r2SCAN+rVV10 gives CoSi2(111) (Fm-3m) deposited on HfO2(10-1) (P21/c) (remark: this method failed a lab check: work of separation) a work of separation of 1.43 J/m².
r2SCAN+rVV10 predicts that the ThO2(110)/Hf(0001) interface (remark: this method failed a lab check: a work of adhesion's change between two substrates) has a work of separation of 1.61 J/m², a W_adh (upper limit 2 × metal surface energy) of 1.61 J/m² and a wetting angle of 105 deg.